| compound | space group | method | remark | energy of formation [eV/atom] | experiment |
|---|---|---|---|---|---|
| rhombohedral ordered Sc₀.₄In₀.₄Al₀.₂N | R3m, no. 160 | LDA | doubtful: it includes the strain energy of another functional's geometry | -1.19 | - |
| tetragonal BaSeO₄ | I4₁/amd, no. 141 | vdW-DF-cx | doubtful: it includes the strain energy of another functional's geometry | -1.76 | BaSeO4 (Pnma): formation enthalpy = -280 kcal/mol, or -2.024 eV/atom (298 K) |
| cubic RuHf₃CN₃ | Pm3̄m, no. 221 | SG4 | - | -1.13 | - |
| tetragonal TiSc₂N₃ | I4/mmm, no. 139 | r²SCAN | - | -2.10 | - |
| orthorhombic MnCd₄Se₂Te₃ | Imm2, no. 44 | HSE06 | not the ground state | -0.68 | - |
| tetragonal Al₆PtNiRh₄ | I4/mmm, no. 139 | PET-OMat-S (machine-learned potential) | - | -0.98 | - |
| tetragonal LuNaRb₂F₆ | I4/m, no. 87 | LDA | doubtful: it includes the strain energy of another functional's geometry | -3.48 | - |
| tetragonal AgBaP | I4₁md, no. 109 | vdW-DF2 | - | -0.79 | - |
| La2Ru3Pt | R-3m | SevenNet-l3i5 (machine-learned potential) | - | -0.40 | - |
| Pb3Bi2S6 | R-3m | r2SCAN+rVV10 | - | -0.62 | - |
| cubic ZnTi₃ | Pm3̄n, no. 223 | PET-OMAD-S (machine-learned potential) | - | -0.12 | - |
| orthorhombic AuPd₂ | Immm, no. 71 | PET-OMat-S (machine-learned potential) | - | -0.07 | - |